DFT results

1. InGaZnO4 in the amorphous phase, O atom (bonded to 3 In and 1 Zn; 3.48 Å from the defect) at an O vacancy holding one H (charge -1; as H on metal; the missing O was bonded to 3 In and 1 Ga; nearest metals In at 1.6 Å, In at 1.8 Å, In at 2.2 Å, Zn at 3.5 Å and Ga at 3.6 Å): HSE06 on r2SCAN geometries (remark: such values missed their lab check; a learned potential made the glass; metals trap two of the electrons, and in HSE06 such forms are almost never as stable as charge +1) C_Q (e²qQ/h) of ¹⁷O 1.98 MHz